Calculations on Fe5Ge2 (Ibam) (+1% biaxial strain in the (001) plane) with hybrid DFT (HSE06) yield a net moment of 1.95 μB/atom.
Calculations on InGa₆P₇ (I4̄m2) ((110) plane strained biaxially by +1%) with PET-OMat-S (machine-learned potential) yield an energy relative to the unstrained cell of 1.558 meV/atom and a mean in-plane stress, positive in tension of 1.166 GPa.
Calculations on V₃IrN (Pm3̄m) with BEEF-vdW yield an energy of formation of -0.70 eV/atom.
With DFT-PBEsol, we obtain for In₃AsS₃ (Cm) (remark: doubtful: the gap is so narrow that the bands may be inverted) a hole mass (harmonic mean over directions) of 0.634 m_e.
With GFN1-xTB (tight binding), we obtain for Si₇Ge₂Sn₅ (R3m) a volume of 25.9 Å³/atom.
Calculations on La₅Y₃Sb₈ (R3̄m) with DFT-PBEsol yield an energy of formation of -1.22 eV/atom.
Calculations on Ag2MgSiSeTe3 (Cm) with PET-MAD-S 1.6+D3(BJ) (machine-learned potential) (remark: without LO-TO splitting) yield a top optical phonon of 378 cm-1.
Calculations on Mg4Sb2N (I4/mmm) with TM yield an energy of formation of -0.51 eV/atom.
Calculations on Ag₃LaAs₂ (P3̄m1) with DFT (r2SCAN) yield a median energy of the optical transitions of 2.127 eV.
With DFT-PBEsol, we obtain for TaMo₂ (Fd3̄m) a Poisson's ratio (Hill average) of 0.396, a longitudinal speed of sound in a polycrystal of 5.130 km/s, a transverse speed of sound in a polycrystal of 2.127 km/s and an elastic Debye temperature of 280.6 K.
With DFT (r2SCAN), we obtain for Pb3HgSe4 (P4/mmm) a volume of 28.2 Å³/atom.
Calculations on Hf₅Te₄ (I4/m) ((001) plane strained biaxially by +0.5%) with DFT-PBEsol yield a volume of 23.5 Å³/atom.